DFT results

According to PBEsol, the (1 0 0) surface of GdZnAsO (No. 129) (7.9 Å film) has a calculated bandgap of 0.68 eV.

At the sX-LDA level, a (010)-oriented film of HgGa2Se2 (about 9 Å thick ({11-20} on the underlying hexagonal axes), with Te for the outermost Se) shows a calculated bandgap of 0.78 eV.

According to SCAN+rVV10, the (1 0 0) surface of NaIO3 (No. 62) (6.4 Å film) has a calculated bandgap of 4.12 eV.

According to LDA, MnPdGa2 (No. 123) has a calculated bandgap of 0.00 eV.

At the HSE06 level, Ba5Mg (C2/m) shows a calculated bandgap of 0.00 eV.

According to PBEsol, the (10-10) surface of LaAu2In (No. 194) (12.5 Å film) has a calculated bandgap of 0.00 eV.

According to rMS-RPBEl, the (0 0 1) surface of CaRu4Sn6 (No. 121) (14.7 Å film) has a calculated bandgap of 0.00 eV.

According to HSE06, the (10-10) surface of CdZn2S2Se (No. 186) (3.4 Å film) has a calculated bandgap of 3.23 eV.